First-principles data

r2SCAN shifted to the HSE06 gap gives Li2PuCl6 [#136] an ordinary index no at 589 nm (E ⊥ c) of 1.87 and a refractive index n in the crystallographic c direction at λ = 589 nm of 1.91.

r2SCAN+rVV10 shifted to the HSE06 gap predicts that Cd3SnCl8 [#166] has an ordinary index no at 589 nm (E ⊥ c) of 2.01 and a refractive index n in the crystallographic c direction at λ = 589 nm of 1.94.